First-principles data

transition state in the aqueous cleavage of the Zr-N bond of ZrF3-NHZr(OH)3 (a cluster model of the oxidised surface of a nitride of Zr) by OH⁻, 3 further explicit waters, etchant at 1 mol/L, hydrolysis; at this point: Zr-N breaks / B3LYP-D4/C-PCM / Zr–N distance to the leaving group: 3.642 Å / imaginary frequency (absolute value): 46 cm^-1